Task: estimate the r2SCAN+rVV10 result for tricarbonyl(1,3-cyclohexadiene)ruthenium adsorbed on β-Si3N4(0001) with 6.0 NH2 and 6.0 NH per nm² (undissociated, 0.67 molecules/nm²).
Answer: slab deformation energy 0.02 eV, adsorbate deformation energy 0.01 eV, adsorbate-surface interaction energy relative to the deformed fragments -0.65 eV and E_ads,nl (nonlocal dispersion part of the adsorption energy) -0.43 eV

Q: What does r2SCAN+rVV10 give for TiCl4 on fluorinated α-Al2O3(1-102) with 8.2 nm⁻² terminal F and 8.2 nm⁻² bridging F (undissociated, 0.82 molecules/nm²) (remark: the surface is metastable, as it has a lower form; at best metastable, as a reacted form is lower in r2SCAN+rVV10; a bond of the surface opens)?
A: The slab deformation energy is 2.58 eV, the adsorbate deformation energy is 1.60 eV, the adsorbate-surface interaction energy relative to the deformed fragments is -5.86 eV, the E_ads,nl (nonlocal dispersion part of the adsorption energy) is -0.48 eV, the adsorption ΔZPE is 0.04 eV and the highest harmonic wavenumber of the adsorbate is 504 1/cm.

Task: estimate the r2SCAN+rVV10 result for SiMe3Cl adsorbed on fluorinated monoclinic HfO2(-111), with 18.3 F per nm² (coverage 0.76 per nm², intact) (remark: the surface is metastable, as it has a lower form; a bond of the surface opens).
Answer: slab deformation energy 1.07 eV, adsorbate deformation energy 0.20 eV, adsorbate-surface interaction energy relative to the deformed fragments -1.96 eV and E_ads,nl (nonlocal dispersion part of the adsorption energy) -0.27 eV

Q: What does r2SCAN+rVV10 give for aniline adsorbed on AlN(0001), with NH2 on three in four of the top Al atoms and NH3 on the rest (undissociated, 1.00 molecules/nm²) (remark: the slab has an unscreened polarization field)?
A: The slab deformation energy is 0.03 eV, the adsorbate deformation energy is 0.01 eV, the adsorbate-surface interaction energy relative to the deformed fragments is -0.68 eV and the E_ads,nl (nonlocal dispersion part of the adsorption energy) is -0.36 eV.

Task: estimate the r2SCAN+rVV10 result for TMA on the clean Ru(10-10) surface (undissociated, 1.09 molecules/nm²) (remark: partly dissociated, with a bond stretched by over 18%; at best metastable, as a reacted form is lower in r2SCAN+rVV10).
Answer: slab deformation energy 0.15 eV, adsorbate deformation energy 3.12 eV, adsorbate-surface interaction energy relative to the deformed fragments -6.22 eV and E_ads,nl (nonlocal dispersion part of the adsorption energy) -0.59 eV

Q: What does r2SCAN+rVV10 give for atomic O adsorbed on hydroxylated hexagonal La2O3(0001), with 10.0 OH per nm² (coverage 0.83 per nm²) (remark: one of several forms of this termination; the surface is metastable, as it has a lower form; a bond of the surface opens)?
A: The slab deformation energy is 5.63 eV, the adsorbate-surface interaction energy relative to the deformed fragments is -7.23 eV, the E_ads,nl (nonlocal dispersion part of the adsorption energy) is -0.12 eV, the adsorption ΔZPE is 0.07 eV and the highest harmonic wavenumber of the adsorbate is 478 1/cm.

Task: estimate the r2SCAN+rVV10 result for NH2 adsorbed on a free monolayer of MoS2 (coverage 0.72 per nm², intact).
Answer: slab deformation energy 0.00 eV, adsorbate deformation energy 0.00 eV, adsorbate-surface interaction energy relative to the deformed fragments -0.18 eV, E_ads,nl (nonlocal dispersion part of the adsorption energy) -0.10 eV, adsorption ΔZPE 0.06 eV and highest harmonic wavenumber of the adsorbate 3448 1/cm

Task: estimate the r2SCAN+rVV10 result for Mo(CO)6/fluorinated m-ZrO2(-111) (18.0 F nm⁻²) (undissociated, 0.75 molecules/nm²) (remark: the surface is metastable, as it has a lower form; a bond of the surface opens).
Answer: slab deformation energy 0.28 eV, adsorbate deformation energy 0.07 eV, adsorbate-surface interaction energy relative to the deformed fragments -1.03 eV and E_ads,nl (nonlocal dispersion part of the adsorption energy) -0.45 eV

Q: What does r2SCAN+rVV10 give for SiH3(NiPr2) adsorbate on a bare germanium (100) substrate, p(2×2) buckled-dimer surface (undissociated, 0.78 molecules/nm²)?
A: The slab deformation energy is 0.05 eV, the adsorbate deformation energy is 0.17 eV, the adsorbate-surface interaction energy relative to the deformed fragments is -1.20 eV and the E_ads,nl (nonlocal dispersion part of the adsorption energy) is -0.43 eV.

Q: What does r2SCAN+rVV10 give for tricarbonyl(2,3-dimethylbutadiene)ruthenium adsorbed on Mo(110), with half a layer of O in threefold hollows (2×1) (undissociated, 0.89 molecules/nm²) (remark: at best metastable, as a reacted form is lower in r2SCAN+rVV10)?
A: The slab deformation energy is 0.64 eV, the adsorbate deformation energy is 3.52 eV, the adsorbate-surface interaction energy relative to the deformed fragments is -5.83 eV and the E_ads,nl (nonlocal dispersion part of the adsorption energy) is -1.13 eV.

Task: estimate the r2SCAN+rVV10 result for ZnEt2 adsorbed on bare InP(110) (undissociated, 0.68 molecules/nm²).
Answer: slab deformation energy 0.42 eV, adsorbate deformation energy 1.59 eV, adsorbate-surface interaction energy relative to the deformed fragments -3.20 eV and E_ads,nl (nonlocal dispersion part of the adsorption energy) -0.45 eV

Task: estimate the r2SCAN+rVV10 result for Ta(NMe2)5 adsorbed on bare C54-TiSi2(001) (undissociated, 0.64 molecules/nm²) (remark: the thin slab distorts; the surface is metastable, as it has a lower form; at best metastable, as a reacted form is lower in r2SCAN+rVV10).
Answer: slab deformation energy 0.05 eV, adsorbate deformation energy 0.17 eV, adsorbate-surface interaction energy relative to the deformed fragments -1.80 eV and E_ads,nl (nonlocal dispersion part of the adsorption energy) -0.90 eV

Q: What does r2SCAN+rVV10 give for acetic acid adsorbed on fluorinated rutile SnO2(110), with 4.7 terminal F and 4.7 bridging F per nm² (undissociated, 0.78 molecules/nm²)?
A: The slab deformation energy is 0.94 eV, the adsorbate deformation energy is 0.17 eV, the adsorbate-surface interaction energy relative to the deformed fragments is -2.08 eV and the E_ads,nl (nonlocal dispersion part of the adsorption energy) is -0.30 eV.

Q: What does r2SCAN+rVV10 give for Hf(OEt)4 adsorbed on TiN(111), with a full layer of O in the places of the next N (undissociated, 0.68 molecules/nm²) (remark: an idealized termination; at best metastable, as a reacted form is lower in r2SCAN+rVV10; a bond of the surface opens)?
A: The slab deformation energy is 1.50 eV, the adsorbate deformation energy is 0.97 eV, the adsorbate-surface interaction energy relative to the deformed fragments is -4.42 eV and the E_ads,nl (nonlocal dispersion part of the adsorption energy) is -0.79 eV.

Q: What does r2SCAN+rVV10 give for H2S adsorbed on a free monolayer of MoSe2 (coverage 0.66 per nm², intact)?
A: The slab deformation energy is 0.00 eV, the adsorbate deformation energy is 0.00 eV, the adsorbate-surface interaction energy relative to the deformed fragments is -0.16 eV, the E_ads,nl (nonlocal dispersion part of the adsorption energy) is -0.11 eV, the adsorption ΔZPE is 0.03 eV and the highest harmonic wavenumber of the adsorbate is 2693 1/cm.

Task: estimate the r2SCAN+rVV10 result for BF3 adsorbed on bare Ir(111) (coverage 0.98 per nm², intact).
Answer: slab deformation energy 0.00 eV, adsorbate deformation energy 0.01 eV, adsorbate-surface interaction energy relative to the deformed fragments -0.34 eV, E_ads,nl (nonlocal dispersion part of the adsorption energy) -0.21 eV, adsorption ΔZPE 0.01 eV and highest harmonic wavenumber of the adsorbate 1428 1/cm

Task: estimate the r2SCAN+rVV10 result for SiCl4 adsorption on Si(100)-2×1 with a single F on each atom of every dimer (undissociated, 0.85 molecules/nm²).
Answer: slab deformation energy 0.08 eV, adsorbate deformation energy 0.01 eV, adsorbate-surface interaction energy relative to the deformed fragments -0.42 eV, E_ads,nl (nonlocal dispersion part of the adsorption energy) -0.32 eV, adsorption ΔZPE 0.02 eV and highest harmonic wavenumber of the adsorbate 614 1/cm

Task: estimate the r2SCAN+rVV10 result for AlMe3 adsorbed on bare cubic TaN(100), distorted (undissociated, 0.65 molecules/nm²) (remark: the thin slab distorts; the surface is metastable, as it has a lower form).
Answer: slab deformation energy 0.32 eV, adsorbate deformation energy 1.06 eV, adsorbate-surface interaction energy relative to the deformed fragments -3.85 eV and E_ads,nl (nonlocal dispersion part of the adsorption energy) -0.58 eV

Q: What does r2SCAN+rVV10 give for RuCp2 adsorbed on a free monolayer of h-BN (undissociated, 0.74 molecules/nm²)?
A: The slab deformation energy is 0.00 eV, the adsorbate deformation energy is 0.00 eV, the adsorbate-surface interaction energy relative to the deformed fragments is -0.45 eV and the E_ads,nl (nonlocal dispersion part of the adsorption energy) is -0.33 eV.

Task: estimate the r2SCAN+rVV10 result for adsorbed O3 on fluorinated bixbyite-phase In2O3(111) with a bridging F density of 3.4 nm⁻² (undissociated, 0.56 molecules/nm²).
Answer: slab deformation energy 0.06 eV, adsorbate deformation energy 0.05 eV, adsorbate-surface interaction energy relative to the deformed fragments -0.93 eV, E_ads,nl (nonlocal dispersion part of the adsorption energy) -0.20 eV, adsorption ΔZPE 0.04 eV and highest harmonic wavenumber of the adsorbate 1224 1/cm

Task: estimate the r2SCAN+rVV10 result for SiH2Cl2 adsorbed on α-cristobalite SiO2(101) with 2.4 OSiMe3 and 2.4 OH per nm² (coverage 0.61 per nm², intact) (remark: distant slab atoms move, so it may depend on the cell's size; one of several forms of this termination).
Answer: slab deformation energy 0.21 eV, adsorbate deformation energy 0.04 eV, adsorbate-surface interaction energy relative to the deformed fragments -0.70 eV, E_ads,nl (nonlocal dispersion part of the adsorption energy) -0.39 eV, adsorption ΔZPE 0.04 eV and highest harmonic wavenumber of the adsorbate 2359 1/cm

Task: estimate the r2SCAN+rVV10 result for Si2H6 on fluorinated wurtzite ZnO(10-10), surface F density 11.9 × 10¹⁴ cm⁻² (undissociated, 0.75 molecules/nm²) (remark: the surface is metastable, as it has a lower form; at best metastable, as a reacted form is lower in r2SCAN+rVV10).
Answer: slab deformation energy 0.12 eV, adsorbate deformation energy 0.03 eV, adsorbate-surface interaction energy relative to the deformed fragments -0.69 eV and E_ads,nl (nonlocal dispersion part of the adsorption energy) -0.30 eV

Q: What does r2SCAN+rVV10 give for AlMe2Cl adsorbed on bare Cu2O(111) (coverage 0.81 per nm², intact) (remark: the surface is metastable, as it has a lower form; at best metastable, as a reacted form is lower in r2SCAN+rVV10)?
A: The slab deformation energy is 1.25 eV, the adsorbate deformation energy is 1.32 eV, the adsorbate-surface interaction energy relative to the deformed fragments is -5.38 eV and the E_ads,nl (nonlocal dispersion part of the adsorption energy) is -0.39 eV.

Task: estimate the r2SCAN+rVV10 result for HCl on an a-Ta2O5 surface with an OH density of 4.7 nm⁻² (undissociated, 0.79 molecules/nm²) (remark: one small patch, and a learned potential made the glass; the surface is metastable, as it has a lower form; at best metastable, as a reacted form is lower in r2SCAN+rVV10).
Answer: slab deformation energy 0.05 eV, adsorbate deformation energy 0.03 eV, adsorbate-surface interaction energy relative to the deformed fragments -0.56 eV, E_ads,nl (nonlocal dispersion part of the adsorption energy) -0.16 eV, adsorption ΔZPE 0.05 eV and highest harmonic wavenumber of the adsorbate 2428 1/cm